Computed values

We ran PET-OMAD-S (machine-learned potential) on a (001)-oriented TiGeSi surface in C2/c (8.6 Å film) and found that its surface energy is 1.79 J/m².
When SnSi₃C₄ in P4̄3m is calculated with PET-MAD-S 1.6 (machine-learned potential), the volume is 11.7 Å³ per atom.